Simulation summary

When NaLi3Mg4Sb4O16 in C2 is calculated with G0W0 with the Bethe-Salpeter equation (from r2SCAN), the computed optical gap E_opt from G_0W_0 plus the Bethe-Salpeter equation is 4.55 eV, the G0W0-BSE energy of the first direct exciton is 4.57 eV and the computed exciton binding energy Eb accounted for in the optical band gap is 0.56 eV.
When Zr3Sn7O20 in #10 is calculated with G0W0 with the Bethe-Salpeter equation (from r2SCAN), the computed optical gap E_opt from G_0W_0 plus the Bethe-Salpeter equation is 3.53 eV, the G0W0-BSE energy of the first direct exciton is 3.53 eV and the computed exciton binding energy Eb accounted for in the optical band gap is 0.25 eV.
We ran G0W0 with the Bethe-Salpeter equation (from r2SCAN) on CaSiO3 in I4/mcm and found that its computed optical gap E_opt from G_0W_0 plus the Bethe-Salpeter equation is 6.89 eV, its G0W0-BSE energy of the first direct exciton is 6.89 eV and its computed exciton binding energy Eb accounted for in the optical band gap is 0.36 eV.
We ran G0W0 with the Bethe-Salpeter equation (from r2SCAN) on rhombohedral perovskite LaAlO3 (remark: estimated for the indirect exciton, with the direct one at 5.85 eV) and found that its computed optical gap E_opt from G_0W_0 plus the Bethe-Salpeter equation is 5.74 eV. As measured, LaAlO3 (R-3c) has a band gap of 5.6 eV (perovskite).
We ran G0W0 with the Bethe-Salpeter equation (from r2SCAN) on ZnAl2O4 spinel and found that its computed optical gap E_opt from G_0W_0 plus the Bethe-Salpeter equation is 6.75 eV, its G0W0-BSE energy of the first direct exciton is 6.77 eV and its computed exciton binding energy Eb accounted for in the optical band gap is 0.44 eV.
When Na10H(CH3)(CN2)4 in #2 is calculated with G0W0 with the Bethe-Salpeter equation (from r2SCAN), the computed optical gap E_opt from G_0W_0 plus the Bethe-Salpeter equation is 5.12 eV, the G0W0-BSE energy of the first direct exciton is 5.12 eV and the computed exciton binding energy Eb accounted for in the optical band gap is 1.34 eV.
When Se8O15 in C2 is calculated with G0W0 with the Bethe-Salpeter equation (from r2SCAN), the computed optical gap E_opt from G_0W_0 plus the Bethe-Salpeter equation is 1.76 eV, the G0W0-BSE energy of the first direct exciton is 1.77 eV and the computed exciton binding energy Eb accounted for in the optical band gap is 0.78 eV.
When zinc-blende AlN is calculated with G0W0 with the Bethe-Salpeter equation (from r2SCAN) (remark: estimated for the indirect exciton, with the direct one at 6.08 eV), the computed optical gap E_opt from G_0W_0 plus the Bethe-Salpeter equation is 5.13 eV. When it is measured, the band gap is 5.34 eV (zinc blende, indirect).